Computed values

[RPBE//r²SCAN+rVV10] Si(001)-2x1:H, reaction Cl(g) + H* → HCl(g) (abstraction by a radical) at a surface Ge atom next to Si, 2.36 nm² cell (remark: r2SCAN+rVV10 missed its lab check on barriers; no saddle was found): Ea,overall incl. desorption (largest energy increase from any state to a later one) = 0.00 eV
[RPBE//r²SCAN+rVV10] hydroxylated cubic bixbyite In2O3(111) with 3.4 bridging OH groups per nm², reaction OH* + CF3COOH → O2CCF3* + H2O (surface group's replacement), 1.78 nm² cell (remark: not checked against measurements; no saddle was found; the product isn't quite the equation's): Ea,overall incl. desorption (largest energy increase from any state to a later one) = 0.27 eV